We ran one-shot HSE06 on r2SCAN+rVV10 orbitals and geometries on an unsupported 8-cation-layer HfO2 (112) slab cleaved from the tetragonal P42/nmc phase (Miller indices based on a 3.6 × 3.6 × 5.2 Å unit cell, each surface carrying 3 extra O in peroxide form per 36 Å² cell) (remark: this method missed its lab check; it may have no barrier to the lower form; only metastable; the k-mesh can miss a band edge) and found that its IE from the bulk valence band edge (two-face mean) is 9.41 eV.
When an unsupported 5-cation-layer ZrO2 (101) slab cleaved from the tetragonal P42/nmc phase (orientation given for a 3.6 × 3.6 × 5.2 Å bulk cell, top and bottom each with 4 × (O exchanged for 2 F) per 45 Å²) is calculated with one-shot HSE06 on r2SCAN+rVV10 orbitals and geometries (remark: not checked against measurements; it may have no barrier to the lower form; only metastable; the k-mesh can miss a band edge), the mean IE of the two faces is 8.98 eV, the average electron affinity (EA) of the top and bottom surfaces is 3.40 eV and the calculated Eg (counting any surface states) is 5.58 eV.
We ran HSE06 on r2SCAN+rVV10 geometries on a free-standing Hf0.5Zr0.5O2 slab (parent phase: polar orthorhombic Pca21, orientation: (101), cation layers: 6) (Ps along c, interleaved Hf and Zr atomic layers, each surface carrying 3 H2O and the positive one donating 1 H⁺ to the negative one, counts per 37 Å² cell) (remark: this method missed its lab check; sensitive to the arrangement of H; the k-mesh can miss a band edge) and found that its bulk-referenced ionization potential of the positively polarized surface is 7.60 eV and its ionisation energy from the bulk band edge (polarisation's negative face) is 6.20 eV.